| crystal | space group | system | functional | remark | defect formation enthalpy ΔHf [eV] |
|---|---|---|---|---|---|
| GaB5As6 | Pmm2 | neutral Ga-on-As antisite (site 3 of 4), 24-atom cell, from the pure elements | PET-OMat-S (machine-learned potential) | - | 2.0 |
| In2GaAlO6 | P-6m2 | neutral O vacancy (next to 1 Al), 30-atom cell, from the pure elements | PBEsol | doubtful: it includes the strain energy of another functional's geometry | 4.7 |